Task: estimate the r²SCAN+rVV10 shifted to the HSE06 gap result for Cs2US4 in #139.
Answer: long-wavelength refractive index 2.57, ε_∞ 6.61, n(589 nm) 1.96, Δn(λ → ∞) 0.243, Δn(589 nm) 1.504 and direct absorption edge (α = 1 μm⁻¹) 1.46 eV

Task: estimate the DFT (r2SCAN) result for SrPt2Zn5 in #71.
Answer: worst-axis resistivity scaling figure of merit ρ_0 × λ 14.2 ×10⁻¹⁶ Ω m²

Task: estimate the DFT (r2SCAN) result for Sn-119 Mossbauer data on Sr2Au6GaSn in #59.
Answer: isomer shift (IS) at the Sn site relative to CaSnO3 or SnO2 1.82 mm/s, quadrupole splitting (QS) at the Sn site -0.75 mm/s, electric field gradient (EFG) V_zz at tin nuclei 8.02 ×10²¹ V/m² and asymmetry parameter of the electric field gradient at Sn 0.93

Q: What does DFT (r2SCAN) give for Ti5Nb5Ge6 in #38?
A: The ε_1 at 633 nm is 5.0 and the imaginary part of the dielectric function at 633 nm is 24.

Task: estimate the r²SCAN+rVV10 result for FrCuMgSe2 in #67.
Answer: electric field gradient (EFG) V_zz at francium nuclei 6.22 ×10²¹ V/m², asymmetry parameter of the electric field gradient at Fr 0.77, electric field gradient (EFG) V_zz at copper nuclei -9.57 ×10²¹ V/m², asymmetry parameter of the electric field gradient at Cu 0.37, magnitude of the Cu quadrupole coupling constant 50.9 MHz and highest Cu NQR frequency 26.0 MHz

Task: estimate the r²SCAN shifted to the HSE06 gap with spin–orbit coupling result for Rb2YBiS4 in #10.
Answer: long-wavelength refractive index 2.47, ε_∞ 6.12, n(589 nm) 2.75, Δn(λ → ∞) 0.210, Δn(589 nm) 0.322 and direct absorption edge (α = 1 μm⁻¹) 2.44 eV

Q: What does DFT (r2SCAN) give for La5Cu2Ga5 in C2/m?
A: The ε_1 at 633 nm is -3.0 and the imaginary part of the dielectric function at 633 nm is 17.

Task: estimate the DFT (r2SCAN) result for V6CN3 in #146.
Answer: closest V–N contact distance 1.96 angstrom and closest V–C contact distance 1.98 angstrom

Q: What does DFT (r2SCAN) give for YNiRhIn in #216?
A: The orbital-resolved DOS at E_F for Y 4d (eV⁻¹ per Y atom) is 0.49, the orbital-resolved DOS at E_F for Ni 3d (eV⁻¹ per Ni atom) is 1.09, the orbital-resolved DOS at E_F for Rh 4d (eV⁻¹ per Rh atom) is 0.80, the orbital-resolved DOS at E_F for In 5s (eV⁻¹ per In atom) is 0.038 and the orbital-resolved DOS at E_F for In 5p (eV⁻¹ per In atom) is 0.55.

Task: estimate the r²SCAN+U result for RaCo2(PO4)2·H2O in C2.
Answer: ΔE to next VB (same spin) 0.01 eV

Task: estimate the DFT (r2SCAN) result for ScHfPt4Ga2 in #187.
Answer: unscreened Drude ħω_p 4.66 eV, unscreened plasma energy (minimum over polarisation directions) 2.82 eV, lowest-energy plasmon 14.03 eV, solar absorptivity of the opaque material 47 %, VLT (10 nm film) 36 % and spectral extent of optical hyperbolicity 0.00 eV

Q: What does DFT (r2SCAN) give for Li7Ge2 in Cmmm?
A: The colour parameter L* is 77, the CIELAB red-green coordinate a* is -4, the b* value is 4 and the CIELAB chroma C* is 6.

Q: What does DFT (r2SCAN) give for In8GaSn6 in #148?
A: The In 5s orbital occupancy per atom is 1.4, the barycentre of the filled part of the In 5s band referenced to the Fermi energy is -4.48 eV, the In 5p orbital occupancy per atom is 1.6, the barycentre of the filled part of the In 5p band referenced to the Fermi energy is -3.63 eV, the Ga 4s orbital occupancy per atom is 1.3 and the barycentre of the filled part of the Ga 4s band referenced to the Fermi energy is -5.52 eV.

Task: estimate the hybrid DFT (HSE06) result for K2CoBr4 in #11.
Answer: calculated E_g 4.24 eV

Q: What does r²SCAN+rVV10 give for La8GeSe4S3 in R-3m?
A: The orbital-resolved DOS at E_F for La 5d (eV⁻¹ per La atom) is 0.67, the orbital-resolved DOS at E_F for La 4f (eV⁻¹ per La atom) is 0.15, the orbital-resolved DOS at E_F for Ge 4s (eV⁻¹ per Ge atom) is 0.002, the orbital-resolved DOS at E_F for Ge 4p (eV⁻¹ per Ge atom) is 0.15, the orbital-resolved DOS at E_F for Se 4p (eV⁻¹ per Se atom) is 0.068 and the orbital-resolved DOS at E_F for S 3p (eV⁻¹ per S atom) is 0.043.

Task: estimate the r²SCAN+rVV10 result for Cs2RbTlO3 in #12.
Answer: splitting of the top two valence bands 0.00 eV